crystal & system & theory & Δz(SiF, t = 9.47 fs) [Å] & Δz(SiF, t = 20.12 fs) [Å] & Δz(SiF, t = 33.9 fs) [Å] & Δz(SiF, t = 50.61 fs) [Å] & Δz(SiF, t = 69.39 fs) [Å] & Δz(SiF, t = 92.28 fs) [Å] \\
\hline
chlorine-terminated silicon (111) surface (one Cl per topmost atom) after replacing 7.8 chlorine atoms per square nanometer with fluorine & recoil ejection of SiF from the surface, T = 0 K, supercell area 1.15 nm², one trajectory following a 7.584 eV outward normal recoil of the whole SiF species, with its Si atom 1.61 Å deeper than the topmost atom and 3 Si–Si bonds to the surface & r2SCAN molecular dynamics & 0.52 & 1.03 & 1.54 & 2.03 & 2.52 & 3.03 \\